Calculated properties

crystal & symmetry & case & theory & remark & result \\
\hline
alpha-Si3N4 & - & Mg_{Si} defect, on the 6c site with 4 N neighbours at a mean 1.73 Å & r²SCAN & - & Bader charge of the Mg atom (defect charge -2) 1.70 e \\
Hf & P63/mmc & interstitial Co & r²SCAN & not checked against measurements & solution energy (against bulk Co) 1.46 eV \\
MoO2Cl2(ads) → MoO2Cl(ads) + Cl(ads) on the Mo(110) surface & - & - & optB88-vdW//rev-vdW-DF2 & this method puts whole depositions too far uphill & reaction energy (each species adsorbed separately) -0.40 eV \\
amorphous Ta2O5 surface bearing 4.7 OH groups per nm² & - & reaction C5H13O2Si* + H2O → C5H14O3Si + H* at a full inhibitor layer of trimethoxy(propyl)silane (bound by Si(nPr)(OMe)3 + H* → SiC5H13O2* + CH4O; 1.6 per nm²), 1.27 nm² cell & r2SCAN+rVV10 & one patch of a glass that a learned potential made; other bonds change too; the slab has a lower form & length of the new H-O bond in the product (shorter of two) 0.96 Å; length of the new H-O bond in the product (longer of two) 0.96 Å \\
the gas-phase dissociation CClI2⁺ → CI2⁺ + Cl & - & - & ωB97M-V//ωB97X-D3(BJ) & not checked against measurements & dissociation energy at 0 K 3.72 eV \\
α-quartz SiO2 & P3_221, #154 & C_{Si}-H_{i} associate, charge -1, C1 symmetry, local vibrational mode: the 3rd highest of 6, a bend or wag of H across its bond to C & r²SCAN & - & isotope shift of the harmonic wavenumber (¹³C in place of ¹²C at the defect's C) -2.9 cm-1; isotope shift of the harmonic wavenumber (¹⁸O in place of ¹⁶O at an O 1.40 Å from the defect's C) -3.4 cm-1 \\
intact Si–O bond close to the interface between amorphous SiO2 and the amorphous InGaZnO4 beneath it (model 2) & - & 2.1 Å into the amorphous SiO2 from interface 1, total charge 0, reaction: Si-O + a free H atom → Si• + H-O & RPBE + transition-state theory with a kT/h prefactor & one path at one site in one model; an end point may not be fully relaxed; a higher saddle may be missing; more than one step, with one saddle converged; not checked against measurements & log10 of the zero-point-corrected forward rate per second (at 125 °C) 3.3; log10 of the zero-point-corrected forward rate per second (at 400 °C) 7.5 \\
gas-phase reaction In(MeCp)3 → In(MeCp)2 + MeCp & - & - & ωB97M-V//PBE0-D3(BJ) & not checked against measurements; a species has a lower, rearranged form & bond dissociation enthalpy at 298 K 207.0 kJ/mol; Gibbs energy of reaction at 298 K and 1 bar 142 kJ/mol; Gibbs energy of reaction at 500 K and 1 bar 95 kJ/mol; Gibbs energy of reaction at 700 K and 1 bar 49 kJ/mol \\
the gas-phase reaction Si(CH3)3(OCH3) + Si(OH)(OSiH3)3 → Si(CH3)3(OSi(OSiH3)3) + CH3OH & - & second reactant: a molecular model of a lone silanol; surface modeled: silica & PW6B95-D3(BJ)//ωB97X-D3(BJ) & not checked against measurements & activation enthalpy at 298 K (from separated reactants, singlet path) 85.7 kJ/mol \\
gas-phase dissociative ionization e⁻ + SiMe(NEt2) → SiMe⁺ + NEt2 + 2 e⁻ & - & - & ωB97M-V//ωB97X-D3(BJ) & not checked against measurements & thermochemical threshold energy at 0 K 10.80 eV \\
Si4O5N2 on (001) silicon & - & Si atom (bonded to 2 O at 1.63 Å and 2 N at 1.71 to 1.73 Å; 5.1 Å into the amorphous Si4O5N2 from the interface) in a stack & PBEsol ΔSCF on HSE06 geometries & atoms' shifts narrowly missed their lab check; one small model of the interface; the frozen core made Si's shifts 12% too large in test molecules; includes this model's interface dipole & core-level Si 2p binding-energy shift (relative to the mean line inside the Si) 3.05 eV; initial-state part of the Si 2p shift (relative to the mean line inside the Si) 1.18 eV; final-state (screening) part of the Si 2p shift (relative to the mean line inside the Si) 1.87 eV \\
bare Ru(0001) & - & NH3 adsorbed on a full inhibitor layer of butanethiol (bound by BuSH → C4H9S* + ½ H2; 5.7 per nm²), 1.57 nm² cell & RPBE//r2SCAN+rVV10 & r2SCAN+rVV10 missed its lab check on layers' densities and losses; includes a rearrangement of the surface & molecular adsorption energy (negative if bound) 0.83 eV \\
zircon-type HfSiO4 & - & S_{O} defect & DD-RSH-CAM & a further charge may be stable & highest stable charge 4 e; lowest stable charge -2 e \\
gaseous Fe(PF3)3 & - & name: tris(trifluorophosphine)iron & B2GP-PLYP-D3(BJ)//ωB97X-D3(BJ) & not checked against measurements; a ground state's spin is unsure; spin-contaminated & anion vertical detachment energy 2.34 eV \\
three-coordinated Si defect (2 × Si, 1 × O neighbors) near the interface of Si(001) with a SiO2/HfO2 stack, SiO2 next to the Si & - & 0.5 Å into the Si from interface 4, the lower (001) face of Si against SiO2, total charge 0, reaction: Si-H + NH3 → Si-NH2 + H2 & r²SCAN & one path at one site in one model; the products have a lower arrangement; only H's modes are counted; not checked against measurements & zero-point correction to the forward barrier (with hydrogen) -0.195 eV; zero-point correction to the forward barrier (with deuterium) -0.138 eV; zero-point correction to the reverse barrier (with hydrogen) -0.024 eV; zero-point correction to the reverse barrier (with deuterium) -0.017 eV; zero-point correction to the reaction energy (with hydrogen) -0.171 eV; zero-point correction to the reaction energy (with deuterium) -0.121 eV \\
near-interface Si dangling bond with three O back-bonds at SiO2/Si(001) & - & 3.1 Å into the amorphous SiO2 from interface 1, total charge 0, reaction: Si• + H2 → Si-H + H & LC-ωPBE & one path at one site in one model; the products have a lower arrangement; the same calculation in HSE06 missed its lab check & reverse barrier 0.31 eV; reaction energy (final less initial state) 0.22 eV \\
amorphous HfO2 surface bearing 6.7 OH groups per nm² & - & reaction Hf(NEtMe)4 → HfC12H32N4(H)* (in which the surface's O-H bond parts, with what it took from the surface in brackets; Hf(NEtMe)4 = tetrakis(ethylmethylamido)hafnium) at a full inhibitor layer of butanethiol (bound by BuSH + OH* → C4H9S* + H2O; 3.3 per nm²), 1.19 nm² cell & ωB97M-V//r2SCAN+rVV10 & not checked against measurements; one patch of a glass that a learned potential made & reaction energy (from the separated reactants to the adsorbed products) -1.87 eV \\
Sc-doped monoclinic HfO2 (P21/c) with Sc on 6.25% of cation sites and charge-compensating vacancies on 1.56% of O sites & - & clamped to the polar phase's (001) plane at -3% biaxial strain, in its own lowest orientation, one quasi-random Hf30Sc2O63 cell & LDA & not checked against measurements & shortest edge of the pseudocubic cell 4.827 Å; middle edge of the pseudocubic cell 5.019 Å; longest edge of the pseudocubic cell 5.337 Å \\
a-InGaO (In:Ga = 1:2) & - & Ga atom (neighbours O at 1.82, 1.87 and 1.90 Å; nearest metal Ga at 3.11 Å; 1.67 Å from the defect) with the most spin in its sphere at an O vacancy (charge +1; the missing O was bonded to 1 In and 2 Ga; nearest metals Ga at 1.7 Å, In at 2.1 Å, Ga at 2.5 Å, In at 3.1 Å and Ga at 3.6 Å) & LAK on r2SCAN geometries & not checked against measurements; a learned potential made the glass; the isotropic part lacks core polarization; this form is never the stable one in HSE06 & isotropic ⁶⁹Ga hyperfine coupling 1388 MHz; principal ⁶⁹Ga hyperfine value (smallest in size) 1326 MHz; principal ⁶⁹Ga hyperfine value (middle in size) 1328 MHz; principal ⁶⁹Ga hyperfine value (largest in size) 1510 MHz \\
single gas-phase pair of neutral Ne and Si atoms & - & lowest electronic state found, relative to the separate atoms & scalar-relativistic ωB97M-V & not checked against measurements & interaction energy (0.1 Å apart) 10477.0 eV; interaction energy (0.125 Å apart) 7359.8 eV; interaction energy (0.15 Å apart) 5443.1 eV; interaction energy (0.2 Å apart) 3255.7 eV; interaction energy (0.25 Å apart) 2068.1 eV; interaction energy (0.3 Å apart) 1368.8 eV \\
wurtzite InN & P63mc & interstitial H, charge +1, no free-carrier scattering, 1e20 defects/cm³, averaged over directions & HSE06 (partly with r2SCAN force constants) + T-matrix and Boltzmann transport & the same calculation in r2SCAN missed its lab check on dopants that give free carriers; the defect's scattering is probably a little low; from a small supercell, whose images affect the defect strongly; rough, as an atom is too loosely held to be harmonic & reduction of the lattice thermal conductivity at 300 K 48 %; added thermal resistivity at 300 K 7.0 m K/kW \\
a-GaZnO (Ga:Zn = 2:1) & - & H atom (neighbours Zn at 1.71 Å (which has 3 O), Ga at 1.76 Å (4 O); nearest O at 2.45 and 2.56 Å) at an O vacancy holding one H (charge 0; as H on metal; the missing O was bonded to 2 Ga and 2 Zn; nearest metals Zn at 1.7 Å, Ga at 2.1 Å, Zn at 2.4 Å, Ga at 2.5 Å and Ga at 3.5 Å) & HSE06 on r2SCAN geometries & not checked against measurements; a learned potential made the glass; this form is never the stable one in HSE06 & isotropic ¹H hyperfine coupling 2.9 MHz; principal ¹H hyperfine value (smallest in size) 1.8 MHz; principal ¹H hyperfine value (middle in size) 2.1 MHz; principal ¹H hyperfine value (largest in size) 4.8 MHz \\
the gas-phase dissociative ionization e⁻ + TiCl3(OPh) → TiCl2(OPh) + Cl⁺ + 2 e⁻ & - & - & PBE0-D3(BJ)//ωB97X-D3(BJ) & not checked against measurements & thermochemical threshold energy at 0 K 16.89 eV \\
one Ga atom on free-standing monolayer 1H-MoS2 with O in place of one S of the upper face & - & where it lands from above, in a periodic sheet of 81 atoms & r2SCAN+rVV10 & the spin state depends on the k-mesh & highest filled level relative to the vacuum (on the atom's side) -4.33 eV; lowest empty level relative to the vacuum (on the atom's side) -4.24 eV \\
gas-phase dissociative ionization e⁻ + TiCp(NH2)2 → Ti(NH2)2⁺ + Cp + 2 e⁻ & - & - & r2SCAN-D4//ωB97X-D3(BJ) & not checked against measurements & thermochemical threshold energy at 0 K 10.45 eV \\
LiPdIn2 & Fm-3m, #225 & - & RPBE & not checked against measurements & squared Drude plasma energy 46.8 eV² \\
4H-SiC & P63mc & B on Si's site next to interstitial C, 4H polytype, charge -1, Cs symmetry, local vibrational mode: the 2nd highest of 3 & RPBE at r2SCAN's lattice & - & harmonic wavenumber 1051 cm-1 \\
gas-phase reaction Al(acac)Cl2 → AlCl2 + acac & - & acac: acetylacetonate & a collision-limit estimate on r2SCAN-D4//PBE0-D3(BJ) with Lindemann falloff & not checked against measurements & log10 of an upper bound on the rate constant in s⁻¹ (300 °C, in 100 Pa of N2) -31.0 \\
a-InGaZnO (In:Ga:Zn = 1:1:2) & - & Zn atom (bonded to 4 O; to 5 O without the defect; 2.35 Å from the defect) at an O vacancy holding one H (charge -1; as H on metal; the missing O was bonded to 2 In and 2 Zn; nearest metals In at 1.7 Å, Zn at 1.9 Å, Zn at 2.0 Å, Zn at 2.6 Å and Zn at 3.3 Å) & HSE06 on r2SCAN geometries & such values missed their lab check; a learned potential made the glass; it may ionize in a larger cell; metals trap two of the electrons, and in HSE06 such forms are almost never as stable as charge +1; includes a lasting rearrangement of the glass & quadrupole coupling C_Q of ⁶⁷Zn 31.1 MHz \\
low-density amorphous InGaZnO4 (mass density 4.75 g/cm³) containing an H_i defect & - & mean over sites & HISS & a learned potential made the glass; not checked against measurements & transition level below conduction band (+1/-1, counting only the hydride at -1) -0.29 eV \\
MoOBr4* → MoOBr3* + Br* on the Si-terminated (10-11) surface of hexagonal MoSi2 & - & - & RPBE//rev-vdW-DF2 & this method puts whole depositions too far uphill; the surface itself rearranges & reaction energy (each species adsorbed separately) -0.88 eV \\
the gas-phase ion-pair formation e⁻ + CoOBr → CoO⁺ + Br⁻ + e⁻ & - & - & CCSD(T)//ωB97X-D3(BJ) & not checked against measurements & thermochemical threshold energy at 0 K 8.87 eV \\